r2SCAN+U predicts that CrP4O12 (space group P2_1) has a Cr 3d orbital occupancy per atom of 3.9, a VBM-referenced center of mass of the occupied Cr 3d partial DOS of -3.06 eV, a P 3p orbital occupancy per atom of 1.1, a VBM-referenced center of mass of the occupied P 3p partial DOS of -6.07 eV, an O 2p orbital occupancy per atom of 4.9 and a VBM-referenced center of mass of the occupied O 2p partial DOS of -3.34 eV. r2SCAN+U gives AcBiCr2O6 (space group R3) a Bi 6s orbital occupancy per atom of 1.8, a VBM-referenced center of mass of the occupied Bi 6s partial DOS of -8.90 eV, a Bi 6p orbital occupancy per atom of 1.3, a VBM-referenced center of mass of the occupied Bi 6p partial DOS of -4.07 eV, a Cr 3d orbital occupancy per atom of 4.1 and a VBM-referenced center of mass of the occupied Cr 3d partial DOS of -2.30 eV. r2SCAN+rVV10 predicts that C6H15BrN2O4 (space group P2_1) has a N 2p orbital occupancy per atom of 3.9, a VBM-referenced center of mass of the occupied N 2p partial DOS of -7.29 eV, a Br 4p orbital occupancy per atom of 5.6 and a VBM-referenced center of mass of the occupied Br 4p partial DOS of -0.54 eV. r2SCAN meta-GGA predicts that LaMgPd2Zn2 (space group P-3m1) has a Zn 3d orbital occupancy per atom of 10 and an occupied Zn 3d band centre relative to EF of -7.41 eV. r2SCAN meta-GGA predicts that KV2AsO8 (space group C2/m) has an As 4p orbital occupancy per atom of 1.1, a VBM-referenced center of mass of the occupied As 4p partial DOS of -5.80 eV, an O 2p orbital occupancy per atom of 4.8 and a VBM-referenced center of mass of the occupied O 2p partial DOS of -2.30 eV. r2SCAN meta-GGA predicts that MgAlVS4 (space group Imma) has an Al 3p orbital occupancy per atom of 1.7, a V 3d orbital occupancy per atom of 3.5, a VBM-referenced center of mass of the occupied V 3d partial DOS of -1.60 eV, a S 3p orbital occupancy per atom of 4.9 and a VBM-referenced center of mass of the occupied S 3p partial DOS of -2.81 eV. r2SCAN meta-GGA gives Sc2UO6 (space group P42/mnm) an O 2p orbital occupancy per atom of 4.7 and a VBM-referenced center of mass of the occupied O 2p partial DOS of -2.09 eV. r2SCAN meta-GGA gives Ni8Si2Sb (space group C2/m) a Sb 5p orbital occupancy per atom of 3.6 and an occupied Sb 5p band centre relative to EF of -5.12 eV.